Simulation summary

Task: estimate the DFT-PBEsol result for CuInO6Sn2 (space group R3, rhombohedral) (-1% strain applied along the [11-20] axis) (remark: doubtful: the average over energy may be far from the value at the Fermi level itself, and can even change the other way).
Answer: density of states within about 0.2 eV of the Fermi level 0.683 states/eV per atom

Q: What does DFT-r2SCAN give for Cd2Te3Zn (space group Immm, orthorhombic)?
A: The formation energy is -0.33 eV/atom.

Task: estimate the PET-MAD-S 1.6 (machine-learned potential) result for Sc4SiSe2S (space group Pmmm).
Answer: volume 19.9 Å³/atom

Task: estimate the DFT-PBEsol result for As4CdGa4Se (space group Cm, monoclinic) (remark: doubtful: it relaxed to a cell whose proportions differ from the given one's by over 8%).
Answer: formation energy -0.34 eV/atom

Task: estimate the TPSSh result for GeSi5 (space group P2/c, monoclinic) ((001)-plane biaxial strain: +3%).
Answer: calculated band gap 0.60 eV

Task: estimate the HSE06+D3(BJ) result for CH8N4O4Se (space group P-1, triclinic).
Answer: calculated band gap 6.07 eV

Q: What does DFT-PBEsol give for AgF6TlV (space group F-43m, cubic)?
A: The formation energy is -2.19 eV/atom.

Task: estimate the DFT-r2SCAN result for LiO6OsP2 (space group R3m, rhombohedral) (remark: doubtful: it includes the strain energy of another functional's geometry).
Answer: formation energy -1.44 eV/atom